DFT results

When Mg<sub>3</sub>NbO<sub>5</sub> (space group P-1, #2) is calculated with DFT-r2SCAN, the formation energy is -2.83 eV/atom.

When a (11-20)-oriented surface of ZnGe(NH<sub>3</sub>)<sub>2</sub>(NH)S<sub>2</sub> (space group R3, #146) is calculated with DFT-r2SCAN (remark: perhaps lowered by a distortion), the surface energy γ is 0.19 J/m2.

We ran r2SCAN+DMFT at 600 K on Ba3Fe2O8 (space group C2/m) (double counting: following, bands: r2scan, kelvin: 600) and found that its spectral weight on magnetic ions normalised to the total at the poorer edge of the DMFT energy gap, assigned 0 if there is no gap or a broad band sets it is 0.00 %.

When PbCuO<sub>2</sub> (space group Imma, #74) is calculated with r2SCAN+U, the volumetric mass density is 8.82 g cm⁻³ and the E<sub>hull</sub> (compound itself excluded from the hull) is 38 meV/atom.

We ran r2SCAN+U on MnScThO5 (space group P-1) and found that its volumetric mass density is 6.91 g cm⁻³ and its E<sub>hull</sub> (compound itself excluded from the hull) is 85 meV/atom.

We ran DFT-r2SCAN on Ba<sub>3</sub>V<sub>4</sub>Ag<sub>3</sub> (space group C2/m, #12) (ISPIN = 1) and found that its mean atomic volume is 27.0 Å³/atom.

When Ru<sub>2</sub>P<sub>2</sub>Se (space group Pbcn, #60) is calculated with r2SCAN+rVV10, the formation energy is -0.42 eV/atom.

We ran r2SCAN+rVV10 on a (10-17)-oriented surface of LiBiPo<sub>2</sub> (space group R-3m, #166) (remark: perhaps lowered by a distortion) and found that its surface energy γ is 0.36 J/m2.

We ran the learned potential PET-MAD, at its own relaxed structure and not DFT's on GaTa<sub>3</sub>N<sub>6</sub> (space group Cm, #8) and found that its volume V after geometry optimisation with a machine-learned force field is 12.31 Å³/atom, its ML-potential energy of formation for structures optimised with the same potential is -0.956 eV/atom and its ML-potential decomposition energy (negative if stable, all structures relaxed with the same potential) is 189 meV/atom.

When Fe<sub>13</sub>Ni<sub>3</sub> (space group Amm2, #38) is calculated with DFT-r2SCAN, the total magnetic moment per atom is 2.40 μ_B/atom.

We ran r2SCAN+rVV10 on a (102)-oriented surface of AgCuFe<sub>2</sub>Te<sub>4</sub> (space group I-4, #82) and found that its surface energy γ is 0.45 J/m2.

When chalcopyrite ZnGeSb<sub>2</sub> is calculated with DFT-r2SCAN, the E<sub>rel</sub> (α-NaFeO<sub>2</sub> type) is 219 meV/atom.

We ran r2SCAN+rVV10 on CrSiTeO<sub>7</sub> (space group P1, #1) (remark: the magnetic order is undecided) and found that its maximum local magnetic moment is 2.22 μB, its saturation magnetic polarisation J<sub>s</sub> is 0.20 T, its Fermi-level spin polarization magnitude is 100 % and its lowest energy among non-FM spin configurations, referenced to FM is 0.0 meV per magnetic atom.

We ran r2SCAN+rVV10 on NiCo<sub>3</sub>S<sub>4</sub> (space group P-3m1, #164) and found that its volumetric mass density is 5.39 g cm⁻³, its E<sub>hull</sub> (compound itself excluded from the hull) is 27 meV/atom, its crystal binding energy relative to isolated atoms is 4.50 eV/atom and its electronic density of states at the Fermi level N(E<sub>F</sub>) is 0.38 per eV per atom.

We ran r2SCAN+rVV10 on BaHg3Sc2Os2O12 (space group Pn-3) and found that its noncollinear (NCL) energy gain ΔE vs. the lowest collinear (CL) state is 5.4 meV per magnetic atom, its noncollinear stabilization energy with the crystal structure held fixed is 5.7 meV per magnetic atom, its stabilisation energy of non-coplanar magnetic order with respect to the lowest-energy planar or collinear order is 0.0 meV per magnetic atom, its energy gain of the lowest magnetic state found (collinear or noncollinear) over the trial's own order is 11.5 meV per magnetic atom, its spin-spin angle θ<sub>ij</sub> of the nearest noncollinear pair is 90 deg and its net magnetization per magnetic atom after relaxation of the spin directions is 0.00 μB.

We ran DFT-r2SCAN on Ba<sub>4</sub>IrO<sub>6</sub>(O<sub>2</sub>) (space group P2<sub>1</sub>/m, #11) and found that its formation energy is -2.20 eV/atom.

We ran r2SCAN+U on PrEuTiO<sub>4</sub> (space group Pc, #7) (remark: 4f levels left out) and found that its calculated energy gap is 0.00 eV.

When CuTiO3 (space group Cc) is calculated with r2SCAN+U, the volumetric mass density is 5.16 g cm⁻³ and the E<sub>hull</sub> (compound itself excluded from the hull) is 77 meV/atom.

When VWN<sub>3</sub> (space group Pca2<sub>1</sub>, #29) is calculated with r2SCAN+rVV10, the formation energy is -0.81 eV/atom.

We ran r2SCAN+U on Mn<sub>2</sub>Fe<sub>2</sub>OsF<sub>15</sub> (space group C2/c, #15) and found that its formation energy is -2.54 eV/atom.

We ran r2SCAN+rVV10 on FeBSe<sub>3</sub> (space group Pnma, #62) and found that its formation energy is -0.15 eV/atom.

When Si2Bi2Se (space group P2/m) is calculated with r2SCAN+rVV10, the formation energy is -0.10 eV/atom.

When Ba<sub>3</sub>CaGeN<sub>4</sub> (space group P2<sub>1</sub>/c, #14) is calculated with DFT-r2SCAN, the calculated minimum direct band gap is 1.44 eV.

When CuNi<sub>2</sub>S<sub>4</sub> (space group Fd-3m, #227) (double counting: fixed, kelvin: 600) is calculated with PBEsol+DMFT at 600 K with a fixed double counting, paramagnetic, the band gap of the paramagnetic state from DMFT is 0.0 eV, the effective mass enhancement from dynamical mean-field theory is 1.20, the DMFT-calculated electronic heat capacity coefficient per f.u. is 12.7 mJ/(mol K²), the largest screened local moment along one axis from paramagnetic DMFT is 0.20 μB and the maximum DMFT instantaneous local moment √⟨m_z²⟩ is 1.14 μB.